Simulation summary

With HSE06+SOC, we obtain for C substituting for Si on the film side of the interface between Si and amorphous Ti0.50Si0.50 (sample 18, site 12, coordinated by 8 Ti and 1 Si) an E_seg (bulk → site) of 0.49 eV and a ΦBn shift of 0.022 eV. Calculations on a Σ5(310) Co GB with B_i at site 1 with r2SCAN (VASP, cutoff ev: 450, mesh ang: 32) yield a grain boundary segregation energy per defect of -2.23 eV and a grain boundary energy per unit area of -0.42 J/m^2.